Calculated properties

## Ni₃CoGe₂Si₂ [Pm, #6], uniaxially strained by +0.5% along [001]
DFT-PBEsol results
volume: 12 Å3/atom